orthorhombic K₂Au₂TiSe₄ (C222, No. 21) was studied in DFT (PBEsol), where its reciprocal of the direction-averaged inverse hole effective mass equals 0.548 m_0 and its optical transition energy (median) equals 3.659 eV.